When AlGa3N4 (space group Pm) is calculated with r²SCAN, the highest principal lattice thermal conductivity (LTC) at 300 K from an r2SCAN phonon BTE calculation is 164.85 W m-1 K-1 and the r2SCAN isotope effect P = (κ_pure − κ_nat)/κ_nat on the lattice thermal conductivity at 300 K is 7.8 %.
When LiIr3 (space group Imm2) is calculated with r²SCAN, the transport spin polarisation Pt (negative for minority spin) is 0.00 %, the minimum plasma frequency over all directions is 4.78 eV, the free-carrier plasma frequency along the direction where it is highest is 7.77 eV, the ρ0λ is 7.7 10⁻¹⁶ Ω m², the ρλ figure of merit along the optimum axis is 5.5 10⁻¹⁶ Ω m² and the ρλ figure of merit along the least favorable axis is 11.0 10⁻¹⁶ Ω m².
When AlFeSr2O6 (space group P4/mmm) is calculated with r2SCAN+U, the modulus of rigidity (G) is 102 GPa and the Young's modulus is 252 GPa.
We ran ensemble Monte Carlo (on r2SCAN's valleys corrected by HSE06, with an input set by hand) on Zn2GeS4 (space group I-4) (bands: hse06, direction: fastest, kelvin: 300, field: 100, length: 50, height: 0.01) (remark: with an input chosen by hand) and found that its Monte Carlo electron mobility along the field is 150 cm²/Vs.
When cubic ZrBaO3 (space group Pm-3m) is calculated with r²SCAN, the high-frequency relative permittivity is 4.48, the wavenumber of the softest optical phonon is 104 cm-1 and the highest Γ-point phonon frequency including LO–TO splitting is 691 cm-1. As measured, it has an electronic permittivity of 4.
When LuO2H (space group P21/m) is calculated with HSE06, the total (electronic + ionic) dielectric constant is 18.2.
When stannite Cu2ZnGeS4 (space group I-42m) is calculated with r²SCAN, the crystallographic density Dx is 4.39 g/cm³ and the energy above the convex hull of competing phases is 0 meV/atom. Experiment gives Cu2ZnGeS4 (I-42m) a density of 4.354 g/cm³ (stannite, 300 K, X-ray).
We ran r²SCAN on IrCuO4 (space group Cmmm) and found that its maximum atomic magnetic moment μ_max is 0.67 μB, its saturation magnetization is 0.00 T, its abs((N_↑ − N_↓)/(N_↑ + N_↓)) at EF is 0.00 % and its min(E_non-FM) − EFM is -33 meV per magnetic atom.
We ran r²SCAN on V2NaO4 (space group Pmmn) (remark: the magnetic order is undecided) and found that its total magnetic moment per atom is 0.43 Bohr magnetons per atom.
When VTiC2 (space group R-3m) (wavelength: 633, thickness: 10) is calculated with PBEsol, from the optical spectrum, the conduction-electron plasma energy is 4.76 eV.
When orthorhombic ZrCaO3 (space group Pnma) is calculated with r²SCAN, the lattice contribution to the thermal conductivity along a at 300 K (Boltzmann transport, r2SCAN functional) is 3.98 W m-1 K-1, the phonon thermal conductivity along b at 300 K from r²SCAN Boltzmann transport calculations is 4.58 W m-1 K-1, the c-axis phonon thermal conductivity κph at T = 300 K (Boltzmann transport equation, r²SCAN meta-GGA) is 4.45 W m-1 K-1, the r2SCAN BTE mean free path Λ50 at 50% thermal conductivity accumulation at 300 K is 25.5 nm, the lattice contribution to the thermal conductivity at 300 K (directional average, single isotope per element, r2SCAN + BTE) is 4.37 W m-1 K-1 and the four-phonon contribution to the total scattering rate of heat-carrying phonons at 300 K (BTE, r2SCAN) is 14.8 %. In the lab, it shows a thermal conductivity of 4.6 W/(m K) (commercial dielectric ceramic grade).
We ran r²SCAN on LaScS3 (space group Pnma) and found that its crystallographic density Dx is 4.07 g/cm³, its energy above the convex hull of competing phases is -25 meV/atom and its cohesive energy is 5.76 eV per atom.
When PaN (space group Fm-3m) is calculated with r2SCAN+rVV10, the total magnetic moment per atom is 0.00 Bohr magnetons per atom.
We ran r²SCAN on CoNiO3 (space group R-3) and found that its formation enthalpy is -1.20 eV per atom.
We ran r2SCAN+rVV10 on C5N6 (space group P3221) and found that its modulus of rigidity (G) is 4 GPa and its Young's modulus is 11 GPa.
When CrTiO4(SO4) (space group P1) is calculated with r2SCAN+U, the total magnetic moment per atom is 0.00 Bohr magnetons per atom.
We ran r2SCAN+rVV10 on PdTmP (space group Pnma) and found that its formation enthalpy is -1.43 eV per atom.
We ran r²SCAN on the (311) surface of Hf6In2N (space group Fm-3m) and found that its vacuum work function is 3.80 eV.
When WGeAs (space group C2/m) is calculated with r²SCAN, the formation enthalpy is -0.02 eV per atom.
When CuAu-ordered GaInSb2 is calculated with HSEsol, of the electrons alone, at long wavelengths, the n_max − n_min is 0.005 and the refractive index n is 3.784.
When a (10-2)-oriented surface of MgAg2SiS4 (space group Pc) is calculated with r2SCAN+rVV10, the γ_surf is 0.60 J m-2.
When a (211)-oriented surface of ZnSc3O (space group Pm-3m) is calculated with r²SCAN, the vacuum work function is 3.58 eV.
When ZnMgS2 (space group Pna21) (temperature: 300, bands: hse06, carriers: holes, doping: 19) is calculated with r2SCAN's bands fitted to HSE06's (with spin-orbit coupling), the energy gap Eg of the band structure used, at the HSE06+SOC level is 4.05 eV.
When CdGeAsP (space group I212121) is calculated with r2SCAN's bands fitted to HSE06's (with spin-orbit coupling), the energy gap Eg of the band structure used, at the HSE06+SOC level is 1.07 eV.
When USc2O6 (space group P42/mnm) is calculated with phonons at Γ and the response to a field (r2SCAN), the low-frequency dielectric constant used as input to AMSET is 18.6 and the effective polar optical phonon energy ħω_po is 81 meV.
When a (110)-oriented surface of CsCl-type BiTh is calculated with r²SCAN, the vacuum work function is 3.58 eV.
When Sn3Y10Te3 (space group P-62m) is calculated with r2SCAN, with independent particles, the thin-film extinction coefficient (k) at λ = 193 nm is 2.17 and the 193 nm refractive index (RI) of the film is 1.61.
We ran r²SCAN on Fe11MoTb (space group Imm2) and found that its formation enthalpy is 0.05 eV per atom.
We ran HSE06, intrinsic part, bands filled at 300 K on BiY3Te3 (space group P21/m) and found that its spin-Hall conductivity (SHC) at the HSE06 level is -9 ħ/e S/cm and its HSE06 spin Hall conductivity with spin polarization parallel to the spin current is 70 ħ/e S/cm.
When ZnIr4La2Ge3 (space group P-4m2) is calculated with r²SCAN, the crystallographic density Dx is 11.85 g/cm³, the energy above the convex hull of competing phases is -9 meV/atom, the cohesive energy is 5.75 eV per atom and the DOS at EF is 0.61 per eV per atom.
When Ca3Cu2As4O16 (space group P1) is calculated with r2SCAN+U, the r2SCAN+U BTE 4ph share of heat-carrying phonon scattering at T = 300 K is 22.5 %.
When CdBeSi2As4 (space group I-4) is calculated with HSE06, the calculated minimum direct band gap is 1.84 eV.